DFT results

crystal	symmetry	system	method	remark	result
InGaZnO$_4$ (indium gallium zinc oxide)	P2/m, No. 10	Li$_{\mathrm{Zn}}$-Zn$_{\mathrm{Ga}}$ pair, row-ordered Ga/Zn, q = +1, S = 3/2, approximately C1 symmetry	DD-PBE0 on HSE06 geometries	-	net spin on all the Ga atoms -0.04 electrons; net spin on all the In atoms -0.01 electrons; net spin on all the Li atoms -0.01 electrons; net spin on all the O atoms 3.03 electrons; net spin on all the Zn atoms 0.03 electrons
zinc-blende GaP	F$\bar{4}$3m, No. 216	O$_{\mathrm{P}}$-Zn$_{\mathrm{Ga}}$ pair, net charge -1, electron spin 1/2, roughly Cs local symmetry	HSE	this charge is never the stable one	net spin on all the Ga atoms 0.57 electrons; net spin on all the O atoms 0.10 electrons; net spin on all the P atoms 0.31 electrons; net spin on all the Zn atoms 0.02 electrons
β-Ga$_2$O$_3$	C2/m, No. 12	Li$_{\mathrm{Ga}}$, defect charge -1, S = 1/2, Ga position (4 × O, d$_{avg}$ = 1.84 Å), ~Cs point symmetry	PBEsol on HSE06 geometries	-	net spin on all the Ga atoms -0.01 electrons; net spin on all the Li atoms 0.00 electrons; net spin on all the O atoms 1.02 electrons
wurtzite GaN	P6$_3$mc, No. 186	Li$_{\mathrm{Ga}}$-Si$_{\mathrm{Ga}}$ pair, net charge 0, electron spin 1/2, roughly Cs local symmetry	PBEsol on HSE06 geometries	-	net spin on all the Ga atoms 0.00 electrons; net spin on all the Li atoms 0.02 electrons; net spin on all the N atoms 0.98 electrons; net spin on all the Si atoms 0.00 electrons
monoclinic ZrO$_2$	P2$_1$/c, No. 14	Ga$_{\mathrm{Zr}}$, net charge +1, spin quantum number 1, approx. C1 local symmetry	DD-PBE0 on HSE06 geometries	a lower, rearranged state exists	net spin on all the Ga atoms -0.01 electrons; net spin on all the O atoms 2.07 electrons; net spin on all the Zr atoms -0.06 electrons
diamond cubic Si	Fd-3m	Ga on Si's site next to Pt on Si's site, charge 0, spin 1/2, about Cs symmetry	DD-PBE0 on HSE06 geometries	-	net spin on all the Ga atoms 0.02 electrons; net spin on all the Pt atoms 0.20 electrons; net spin on all the Si atoms 0.79 electrons
alpha-quartz SiO2	P3221	Ga on Si's site next to interstitial Li, charge -1, spin 1/2, about C1 symmetry	HSE	this charge is never the stable one	net spin on all the Ga atoms 0.48 electrons; net spin on all the Li atoms 0.00 electrons; net spin on all the O atoms 0.49 electrons; net spin on all the Si atoms 0.03 electrons
diamond-cubic Ge	Fd$\bar{3}$m, No. 227	Ga$_{\mathrm{Ge}}$-V$_{\mathrm{Ge}}$ pair, at the experimental lattice constants, 0 charge state, spin-1/2, near-Cs symmetry	HSE	sensitive to the k-mesh	net spin on all the Ga atoms 0.00 electrons; net spin on all the Ge atoms 1.00 electrons